Calculated properties

With MS-PBEl, we obtain for W substituting for Mo in MoRu4Co3 [Cmm2] (1 in 4) an electronic density of states near the Fermi level (within about 0.4 eV) of 0.976 states/eV per atom, a spin polarization P close to the Fermi level of -4.41 %, a net spin magnetisation per cell of 13.19 μB and a largest on-site spin moment of 1.248 μB.
With r²SCAN, we obtain for Hf2ZrNi2Si3 [C2/m] an electronic density of states near the Fermi level (within about 0.4 eV) of 0.487 states/eV per atom.
With LDA, we obtain for substitutional Os on the Ir site (OsIr) in tetragonal IrMoO6 [P4/mnc] (site fraction 1/4) an electronic density of states near the Fermi level (within about 0.4 eV) of 0.345 states/eV per atom.
With LDA, we obtain for rhombohedral Fe2Cr3MgO8 [R3m] an electronic density of states near the Fermi level (within about 0.4 eV) of 0.514 states/eV per atom, a spin polarization P close to the Fermi level of -3.21 % and a largest on-site spin moment of 3.541 μB.
With vdW-DF3-opt1, we obtain for monoclinic In8Ag4Sr [C2/m] an electronic density of states near the Fermi level (within about 0.4 eV) of 0.342 states/eV per atom.
Calculations on substitutional Pd on the Ni site (PdNi) (5-fold site) in tetragonal Ni2TiSi3 [I4/mmm] (site fraction 1/16) with r²SCAN+rVV10 yield an electronic density of states near the Fermi level (within about 0.4 eV) of 0.432 states/eV per atom.
With r²SCAN, we obtain for substitutional Al on the In site (AlIn) (next to 8 In, 2 La and 2 Y) in tetragonal In6YLa [P4/mmm] (site fraction 1/24) an electronic density of states near the Fermi level (within about 0.4 eV) of 0.431 states/eV per atom.
Calculations on trigonal Hf2S [P-3m1] with TM yield an electronic density of states near the Fermi level (within about 0.4 eV) of 0.306 states/eV per atom.
With LDA, we obtain for orthorhombic Al4CuPdSc2 [Amm2] an electronic density of states near the Fermi level (within about 0.4 eV) of 0.388 states/eV per atom.
Calculations on cubic AgTa3 [Pm-3n] with GGA-PBEsol yield an electronic density of states near the Fermi level (within about 0.4 eV) of 1.143 states/eV per atom.
Calculations on substitutional Co on the Ir site (CoIr) (next to 6 Ga and 7 Ir) in monoclinic GaIr2 [P2/m] (site fraction 1/16) with HSE yield an electronic density of states near the Fermi level (within about 0.4 eV) of 0.360 states/eV per atom.
With LDA, we obtain for orthorhombic Al6Ni3Co2Rh [Amm2] an electronic density of states near the Fermi level (within about 0.4 eV) of 0.503 states/eV per atom.
Calculations on substitutional Ta on the Y site (TaY) in orthorhombic NiYGe [Pnma] (site fraction 1/8) with GGA-PBEsol yield an electronic density of states near the Fermi level (within about 0.4 eV) of 0.571 states/eV per atom.
With r²SCAN+SOC, we obtain for substitutional Tl on the In site (TlIn) (site 2 of 2) in hexagonal InZr3 [P6_3/mmc] (site fraction 1/8) an electronic density of states near the Fermi level (within about 0.4 eV) of 0.892 states/eV per atom.
Calculations on a neutral Al-site vacancy (VAl) in trigonal AlCu2Ni3 [P-3] (simulation box of 36 atoms) with HSEsol yield an electronic density of states near the Fermi level (within about 0.4 eV) of 0.260 states/eV per atom, a spin polarization P close to the Fermi level of -24.44 %, a net spin magnetisation per cell of 7.51 μB and a largest on-site spin moment of 0.921 μB.
With TM, we obtain for tetragonal Al3Pt12W [P4/mmm] an electronic density of states near the Fermi level (within about 0.4 eV) of 0.517 states/eV per atom.
Calculations on cubic Bi4U3 [I-43d] with SCAN+rVV10 yield an electronic density of states near the Fermi level (within about 0.4 eV) of 2.997 states/eV per atom, a spin polarization P close to the Fermi level of 82.65 % and a largest on-site spin moment of 2.284 μB. Experimentally, it has an ordered moment of 2.31 μB (Th3P4 type, for U, U5-6 sites, net moment along [001]).
Calculations on substitutional Bi on the In site (BiIn) in inverse perovskite InLa3O (site fraction 1/8) with LDA (remark: doubtful) yield an electronic density of states near the Fermi level (within about 0.4 eV) of 0.808 states/eV per atom.
With HSE, we obtain for rhenium substituting for tin in Cu3Au-type Pt<sub>3</sub>Sn (1 in 8) an electronic density of states near the Fermi level (within about 0.4 eV) of 0.270 states/eV per atom, a spin polarization P close to the Fermi level of 11.29 % and a largest on-site spin moment of 1.877 μB.
Calculations on a neutral Pd-on-Ge antisite defect (PdGe) in tetragonal Pd2Ge [I4/mmm] (simulation box of 24 atoms) with r²SCAN yield an electronic density of states near the Fermi level (within about 0.4 eV) of 0.356 states/eV per atom.
Calculations on orthorhombic AlPtNi [Pnma] with GGA-PBEsol yield an electronic density of states near the Fermi level (within about 0.4 eV) of 0.513 states/eV per atom, a highest phonon frequency at q = 0 for the cell used in the calculation of 342.7 cm^-1 and a mixing enthalpy with respect to Pnma Pt2Al and Pnma Ni2Al of -21.61 meV per atom.
Calculations on hexagonal CuSc6TeSe [P-6] with r²SCAN yield an electronic density of states near the Fermi level (within about 0.4 eV) of 1.007 states/eV per atom, a shear modulus (VRH average) of 48.22 GPa, a polycrystalline Young's modulus (Hill) of 119.9 GPa, a mixing enthalpy with respect to P-62m Sc6CuTe2 and P-62m Sc6CuSe2 of 4.409 meV per atom, a ν_H of 0.243 and a longitudinal sound velocity v_l (polycrystalline) of 5.462 km/s.
Calculations on Ag substituting for Rh (next to 12 Rh) in Ru7Rh5 [P-6m2] (20% Ag) with GGA-PBEsol yield an electronic density of states near the Fermi level (within about 0.4 eV) of 0.962 states/eV per atom.
Calculations on substitutional Sc on the Y site (ScY) in CrB-type YSi (site fraction 1/16) with vdW-DF3-opt2 yield an electronic density of states near the Fermi level (within about 0.4 eV) of 0.542 states/eV per atom.